Simulation summary

compound & symmetry & case & method & calculated bandgap [eV] \\
\hline
K$_2$CdGeO$_4$ & I$\bar{4}$, No. 82 & - & DD-RSH-CAM & 5.89 \\
NbPt$_3$ & I4/mmm, No. 139 & +2.4% (001) biaxial strain, out-of-plane dimension fixed & AM05 & 0.00 \\
Ba$_2$Au$_5$Sb$_2$P & P$\bar{4}$m2, No. 115 & - & r²SCAN & 0.00 \\
Rb$_3$TaSe$_4$ & I$\bar{4}$3m, No. 217 & - & HSE03 & 2.77 \\
WInO4 & P-3m1 & - & mBEEF & 4.43 \\
C$_4$H$_6$O$_2$ & P2$_1$/c, No. 14 & - & HSE06+D3 & 6.85 \\
Bi$_2$RuTiO$_6$ & R$\bar{3}$m, No. 166 & - & mBJ & 0.35 \\
GaB$_5$N$_3$As$_3$ & Cm, No. 8 & - & GFN1-xTB (tight binding) & 0.00 \\